Computed values

1. lithium aluminum disulfide (LiAlS2) (R3m), (11-20) surface, film 7.5 angstroms in thickness: vdW-DF-cx calculated band gap 2.5 eV